Simulation summary

| formula | space group | functional | remark | enthalpy of mixing ΔH_mix from the P21/c end members IrN2 and IrP2 [meV/atom] |
|---|---|---|---|---|
| Ir4P5N3 | P1 | PBEsol | - | 131.4 |
| Ir2P3N | P21 | AM05 | doubtful: it includes the strain energy of another functional's geometry | 161.2 |